1. LaPd4Al [Cmmm]: DFT-r2SCAN shear modulus 44.7 GPa, Young's modulus 120 GPa, Poisson ratio 0.35, density 9.01 g/cm³, hydrostatic bulk modulus 131 GPa, universal anisotropy index 0.68
2. SnGaPd$_4$Sc$_2$ [R$\bar{3}$m]: DFT-r2SCAN width of hyperbolic range 0.00 eV, mean interband ε2 from 800 to 2500 nm 29
3. Al$_{11}$Mg$_{18}$ [Cm]: DFT-r2SCAN elastic constant (C46) -0.8 GPa
4. Ga$_4$Ru$_2$Zr$_3$ [C2/m]: DFT-r2SCAN reflectance (450 nm) 50 %, reflectance (550 nm) 52 %, reflectance (633 nm) 54 %, reflectance (650 nm) 54 %